Calculated properties

Task: estimate the r²SCAN molecular dynamics result for the recoil ejection of Ga from the surface of bare In0.5Ga0.5As(110) (kick 25° from the outward normal at a random open azimuth to the Ga atom, which has 3 Ga-As bonds to the surface and lies 0.84 Å below the highest atom, 1.46 nm² cell at 0 K, one trajectory after a recoil of 7.027 eV).
Answer: Ga restoring force (t = 119.77 fs) 0.84 eV/Å, Ga restoring force (t = 145.83 fs) 0.72 eV/Å, Ga restoring force (t = 173.98 fs) 0.42 eV/Å and Ga restoring force (t = 207.86 fs) 0.27 eV/Å